amorphous InGaZnO_x (In/Ga/Zn molar ratio 5/1/6), In atom (neighbours O at 2.01, 2.05, 2.25 and 2.54 Å; nearest metal In at 3.24 Å; 2.13 Å from the defect) with the most spin in its sphere at an O vacancy (charge +1; the missing O was bonded to 2 In and 2 Zn; nearest metals Zn at 2.1 Å, In at 2.1 Å, Zn at 2.2 Å, In at 2.3 Å and Ga at 3.7 Å) / LAK on r2SCAN geometries (remark: not checked against measurements; a learned potential made the glass; the structure isn't a minimum in HSE06; it may ionize in a larger cell; the isotropic part lacks core polarization; this form is never the stable one in HSE06) / ¹¹⁵In isotropic hyperfine coupling constant 2572 MHz / principal value of A(¹¹⁵In) with the smallest magnitude 2503 MHz / principal ¹¹⁵In hyperfine coupling constant of intermediate magnitude 2506 MHz / strongest principal hyperfine coupling to the indium-115 nucleus 2706 MHz
amorphous InGaZnO_x (In/Ga/Zn molar ratio 1/1/2), In atom (neighbours O at 2.03, 2.10, 2.11 and 2.17 Å; nearest metal Ga at 2.65 Å; 2.31 Å from the defect) at an O vacancy holding one H (charge 0; as H on metal; the missing O was bonded to 1 In and 2 Zn; nearest metals Zn at 1.7 Å, Zn at 2.0 Å, In at 2.3 Å, Zn at 3.0 Å and Zn at 3.1 Å) / LAK on r2SCAN geometries (remark: not checked against measurements; a learned potential made the glass; the isotropic part lacks core polarization; this form is never the stable one in HSE06) / ¹¹⁵In isotropic hyperfine coupling constant 1482 MHz / principal value of A(¹¹⁵In) with the smallest magnitude 1400 MHz / principal ¹¹⁵In hyperfine coupling constant of intermediate magnitude 1406 MHz / strongest principal hyperfine coupling to the indium-115 nucleus 1639 MHz
a-InGaO (In:Ga = 1:5), In atom (neighbours O at 2.09, 2.14, 2.20, 2.26, 2.31 and 2.33 Å; H at 2.17 Å; nearest metal Ga at 2.92 Å; 2.17 Å from the defect) at an O vacancy with one H 3.3 Å away (charge 0; as H on metal; the missing O was bonded to 3 Ga; the metals nearest to the vacant site are Ga at 1.4 Å, Ga at 1.8 Å, Ga at 2.2 Å, Ga at 3.2 Å and Ga at 3.6 Å) / DFT-r2SCAN (remark: not checked against measurements; a learned potential made the glass; this method's Ga and In couplings were 30 to 70% too small in two measured radicals; the isotropic part lacks core polarization; this form is never the stable one in HSE06) / ¹¹⁵In isotropic hyperfine coupling constant 86.8 MHz / principal value of A(¹¹⁵In) with the smallest magnitude 84.0 MHz / principal ¹¹⁵In hyperfine coupling constant of intermediate magnitude 84.4 MHz / strongest principal hyperfine coupling to the indium-115 nucleus 92.1 MHz
amorphous InGaZnO_x (In/Ga/Zn molar ratio 3/1/1), In atom (neighbours O at 2.11, 2.16, 2.17, 2.17, 2.22 and 2.35 Å; nearest metal Zn at 2.95 Å; 3.39 Å from the defect) at an O vacancy with one H 2.4 Å away (charge 0; as H on metal; the missing O was bonded to 3 In and 1 Ga; the metals nearest to the vacant site are Ga at 1.6 Å, In at 2.3 Å, In at 2.5 Å, In at 3.6 Å and Ga at 3.8 Å) / HSE06 on r2SCAN geometries (remark: not checked against measurements; a learned potential made the glass; it may ionize in a larger cell; this method's Ga and In couplings were 30 to 70% too small in two measured radicals; the isotropic part lacks core polarization; this form is never the stable one in HSE06) / ¹¹⁵In isotropic hyperfine coupling constant 99.0 MHz / principal value of A(¹¹⁵In) with the smallest magnitude 94.0 MHz / principal ¹¹⁵In hyperfine coupling constant of intermediate magnitude 94.0 MHz / strongest principal hyperfine coupling to the indium-115 nucleus 109 MHz
amorphous InGaZnO_x (In/Ga/Zn molar ratio 4/1/1), In atom (neighbours O at 2.12, 2.14, 2.18, 2.21 and 2.25 Å; nearest metal In at 3.27 Å; 4.9 Å from the defect) at an O vacancy (charge +1; the missing O was bonded to 2 In, 1 Ga and 1 Zn; nearest metals Zn at 1.9 Å, Ga at 2.0 Å, In at 2.5 Å, In at 2.7 Å and Ga at 3.2 Å) / HSE06 on r2SCAN geometries (remark: not checked against measurements; a learned potential made the glass; the structure isn't a minimum in HSE06; this method's Ga and In couplings were 30 to 70% too small in two measured radicals; the isotropic part lacks core polarization; this form is never the stable one in HSE06) / ¹¹⁵In isotropic hyperfine coupling constant 33.5 MHz / principal value of A(¹¹⁵In) with the smallest magnitude 31.2 MHz / principal ¹¹⁵In hyperfine coupling constant of intermediate magnitude 31.6 MHz / strongest principal hyperfine coupling to the indium-115 nucleus 37.5 MHz
amorphous InGaZnO4 of low density (5.24 g/cm³), In atom (neighbours O at 2.09, 2.09, 2.15, 2.15 and 2.25 Å; nearest metal Ga at 2.88 Å; 4.61 Å from the defect) at an O vacancy holding one H (charge 0; as H on metal; the missing O was bonded to 2 In and 2 Zn; nearest metals Zn at 1.8 Å, Zn at 2.0 Å, Ga at 3.3 Å, In at 3.3 Å and In at 3.4 Å) / HSE06 on r2SCAN geometries (remark: not checked against measurements; a learned potential made the glass; it may ionize in a larger cell; this method's Ga and In couplings were 30 to 70% too small in two measured radicals; the isotropic part lacks core polarization; this form is never the stable one in HSE06) / ¹¹⁵In isotropic hyperfine coupling constant 119 MHz / principal value of A(¹¹⁵In) with the smallest magnitude 114 MHz / principal ¹¹⁵In hyperfine coupling constant of intermediate magnitude 116 MHz / strongest principal hyperfine coupling to the indium-115 nucleus 128 MHz
amorphous In-Zn oxide (In:Zn = 2:1), In atom (neighbours O at 2.01, 2.06 and 2.08 Å; nearest metal In at 2.99 Å; 2.94 Å from the defect) with the most spin in its sphere at an O vacancy holding one H (charge 0; as H on metal; the missing O was bonded to 3 In; nearest metals In at 2.1 Å, In at 2.2 Å, In at 2.8 Å, In at 2.9 Å and In at 3.5 Å) / DFT-r2SCAN (remark: not checked against measurements; a learned potential made the glass; the structure isn't a minimum in HSE06; this method's Ga and In couplings were 30 to 70% too small in two measured radicals; the isotropic part lacks core polarization; this form is never the stable one in HSE06) / ¹¹⁵In isotropic hyperfine coupling constant 1831 MHz / principal value of A(¹¹⁵In) with the smallest magnitude 1753 MHz / principal ¹¹⁵In hyperfine coupling constant of intermediate magnitude 1757 MHz / strongest principal hyperfine coupling to the indium-115 nucleus 1983 MHz
a-InZnO (In:Zn = 1:5), In atom (neighbours O at 2.11, 2.12 and 2.18 Å; nearest metal Zn at 2.85 Å; 1.72 Å from the defect) with the most spin in its sphere at an O vacancy with one H 2.7 Å away (charge 0; as H on metal; the missing O was bonded to 1 In and 2 Zn; the metals nearest to the vacant site are In at 1.7 Å, Zn at 2.2 Å, Zn at 2.5 Å, Zn at 2.6 Å and Zn at 3.1 Å) / DFT-r2SCAN (remark: not checked against measurements; a learned potential made the glass; this method's Ga and In couplings were 30 to 70% too small in two measured radicals; the isotropic part lacks core polarization; this form is never the stable one in HSE06) / ¹¹⁵In isotropic hyperfine coupling constant 4153 MHz / principal value of A(¹¹⁵In) with the smallest magnitude 4053 MHz / principal ¹¹⁵In hyperfine coupling constant of intermediate magnitude 4054 MHz / strongest principal hyperfine coupling to the indium-115 nucleus 4352 MHz
amorphous In-Ga oxide (In:Ga = 1:1), In atom (neighbours O at 2.04, 2.13, 2.13, 2.16 and 2.24 Å; H at 2.14 Å; nearest metal In at 3.05 Å; 2.14 Å from the defect) at an O vacancy holding one H (charge 0; as H on metal; the missing O was bonded to 3 In and 1 Ga; nearest metals Ga at 1.7 Å, In at 2.2 Å, In at 2.7 Å, In at 2.8 Å and Ga at 3.5 Å) / HSE06 on r2SCAN geometries (remark: not checked against measurements; a learned potential made the glass; this method's Ga and In couplings were 30 to 70% too small in two measured radicals; the isotropic part lacks core polarization; this form is never the stable one in HSE06) / ¹¹⁵In isotropic hyperfine coupling constant 104 MHz / principal value of A(¹¹⁵In) with the smallest magnitude 97.0 MHz / principal ¹¹⁵In hyperfine coupling constant of intermediate magnitude 97.0 MHz / strongest principal hyperfine coupling to the indium-115 nucleus 119 MHz
amorphous InGaZnO_x (In/Ga/Zn molar ratio 2/3/1), In atom (neighbours O at 2.07, 2.12 and 2.16 Å; H at 1.97 Å; nearest metal Ga at 2.99 Å; 1.79 Å from the defect) at an O vacancy with one H 2.3 Å away (charge 0; as H on metal; the missing O was bonded to 2 In and 1 Ga; the metals nearest to the vacant site are Ga at 1.7 Å, In at 1.8 Å, In at 2.5 Å, Ga at 2.9 Å and Zn at 3.1 Å) / DFT-r2SCAN (remark: not checked against measurements; a learned potential made the glass; this method's Ga and In couplings were 30 to 70% too small in two measured radicals; the isotropic part lacks core polarization; this form is never the stable one in HSE06) / ¹¹⁵In isotropic hyperfine coupling constant 1297 MHz / principal value of A(¹¹⁵In) with the smallest magnitude 1244 MHz / principal ¹¹⁵In hyperfine coupling constant of intermediate magnitude 1254 MHz / strongest principal hyperfine coupling to the indium-115 nucleus 1394 MHz
amorphous InGaZnO_x (In/Ga/Zn molar ratio 4/2/3), In atom (neighbours O at 2.08, 2.08, 2.10, 2.18 and 2.26 Å; nearest metal Ga at 3.13 Å; 5.1 Å from the defect) at an O vacancy holding one H (charge 0; as H on metal; the missing O was bonded to 3 In and 1 Zn; nearest metals In at 1.9 Å, In at 2.4 Å, Zn at 2.5 Å, In at 2.6 Å and Zn at 3.6 Å) / DFT-r2SCAN (remark: not checked against measurements; a learned potential made the glass; it may ionize in a larger cell; this method's Ga and In couplings were 30 to 70% too small in two measured radicals; the isotropic part lacks core polarization; this form is never the stable one in HSE06) / ¹¹⁵In isotropic hyperfine coupling constant 149 MHz / principal value of A(¹¹⁵In) with the smallest magnitude 146 MHz / principal ¹¹⁵In hyperfine coupling constant of intermediate magnitude 146 MHz / strongest principal hyperfine coupling to the indium-115 nucleus 155 MHz
a-InZnO (In:Zn = 1:1), In atom (neighbours O at 2.07, 2.08, 2.12, 2.14 and 2.18 Å; nearest metal Zn at 3.00 Å; 4.43 Å from the defect) at an O vacancy holding one H (charge 0; as H on metal; the missing O was bonded to 2 In and 1 Zn; nearest metals Zn at 1.9 Å, In at 2.1 Å, In at 2.9 Å, In at 3.2 Å and In at 3.4 Å) / LAK on r2SCAN geometries (remark: not checked against measurements; a learned potential made the glass; it may ionize in a larger cell; the isotropic part lacks core polarization; this form is never the stable one in HSE06) / ¹¹⁵In isotropic hyperfine coupling constant 109 MHz / principal value of A(¹¹⁵In) with the smallest magnitude 105 MHz / principal ¹¹⁵In hyperfine coupling constant of intermediate magnitude 105 MHz / strongest principal hyperfine coupling to the indium-115 nucleus 116 MHz
amorphous InGaZnO_x (In/Ga/Zn molar ratio 2/1/1), In atom (neighbours O at 2.04, 2.10, 2.13, 2.16 and 2.23 Å; nearest metal In at 3.04 Å; 4.28 Å from the defect) at an O vacancy (charge +1; the missing O was bonded to 2 In, 1 Ga and 1 Zn; nearest metals Ga at 2.2 Å, Zn at 2.2 Å, In at 2.4 Å, In at 2.7 Å and In at 3.2 Å) / HSE06 on r2SCAN geometries (remark: not checked against measurements; a learned potential made the glass; this method's Ga and In couplings were 30 to 70% too small in two measured radicals; the isotropic part lacks core polarization; this form is never the stable one in HSE06) / ¹¹⁵In isotropic hyperfine coupling constant 44.6 MHz / principal value of A(¹¹⁵In) with the smallest magnitude 43.7 MHz / principal ¹¹⁵In hyperfine coupling constant of intermediate magnitude 43.8 MHz / strongest principal hyperfine coupling to the indium-115 nucleus 46.1 MHz
amorphous InGaZnO_x (In/Ga/Zn molar ratio 2/1/2), In atom (neighbours O at 2.03, 2.06, 2.18, 2.19 and 2.58 Å; nearest metal In at 3.18 Å; 2.13 Å from the defect) at an O vacancy with one H 3.6 Å away (charge 0; as H on metal; the missing O was bonded to 1 In, 1 Ga and 1 Zn; the metals nearest to the vacant site are In at 1.9 Å, In at 2.0 Å, In at 2.1 Å, In at 3.3 Å and In at 3.8 Å) / DFT-r2SCAN (remark: not checked against measurements; a learned potential made the glass; this method's Ga and In couplings were 30 to 70% too small in two measured radicals; the isotropic part lacks core polarization; this form is never the stable one in HSE06) / ¹¹⁵In isotropic hyperfine coupling constant 199 MHz / principal value of A(¹¹⁵In) with the smallest magnitude 188 MHz / principal ¹¹⁵In hyperfine coupling constant of intermediate magnitude 191 MHz / strongest principal hyperfine coupling to the indium-115 nucleus 218 MHz
amorphous InGaZnO_x (In/Ga/Zn molar ratio 10/1/1), In atom (neighbours O at 2.09, 2.09 and 2.18 Å; H at 2.00 Å; nearest metal In at 2.98 Å; 1.88 Å from the defect) with the most spin in its sphere at an O vacancy holding one H (charge 0; as H on metal; the missing O was bonded to 4 In; nearest metals In at 1.9 Å, In at 2.0 Å, In at 2.5 Å, In at 2.9 Å and In at 4.1 Å) / LAK on r2SCAN geometries (remark: not checked against measurements; a learned potential made the glass; it may ionize in a larger cell; the isotropic part lacks core polarization; this form is never the stable one in HSE06) / ¹¹⁵In isotropic hyperfine coupling constant 1823 MHz / principal value of A(¹¹⁵In) with the smallest magnitude 1740 MHz / principal ¹¹⁵In hyperfine coupling constant of intermediate magnitude 1753 MHz / strongest principal hyperfine coupling to the indium-115 nucleus 1977 MHz
a-InZnO (In:Zn = 5:1), In atom (neighbours O at 2.10, 2.15, 2.16 and 2.23 Å; H at 1.86 Å; nearest metal Zn at 3.10 Å; 1.86 Å from the defect) at an O vacancy holding one H (charge 0; as H on metal; the missing O was bonded to 3 In; nearest metals In at 2.1 Å, In at 2.1 Å, In at 2.2 Å, In at 3.1 Å and Zn at 3.5 Å) / DFT-r2SCAN (remark: not checked against measurements; a learned potential made the glass; the structure isn't a minimum in HSE06; it may ionize in a larger cell; this method's Ga and In couplings were 30 to 70% too small in two measured radicals; the isotropic part lacks core polarization; this form is never the stable one in HSE06) / ¹¹⁵In isotropic hyperfine coupling constant 236 MHz / principal value of A(¹¹⁵In) with the smallest magnitude 225 MHz / principal ¹¹⁵In hyperfine coupling constant of intermediate magnitude 225 MHz / strongest principal hyperfine coupling to the indium-115 nucleus 257 MHz
amorphous In-Ga oxide (In:Ga = 1:2), In atom (neighbours O at 2.10, 2.12, 2.15 and 2.34 Å; H at 1.83 Å; nearest metal Ga at 3.02 Å; 1.83 Å from the defect) at an O vacancy with one H 2.4 Å away (charge 0; as H on metal; the missing O was bonded to 2 In and 1 Ga; the metals nearest to the vacant site are Ga at 1.7 Å, In at 2.0 Å, In at 2.6 Å, In at 3.1 Å and Ga at 3.5 Å) / LAK on r2SCAN geometries (remark: not checked against measurements; a learned potential made the glass; the isotropic part lacks core polarization; this form is never the stable one in HSE06) / ¹¹⁵In isotropic hyperfine coupling constant 40.0 MHz / principal value of A(¹¹⁵In) with the smallest magnitude 31.0 MHz / principal ¹¹⁵In hyperfine coupling constant of intermediate magnitude 32.0 MHz / strongest principal hyperfine coupling to the indium-115 nucleus 58.0 MHz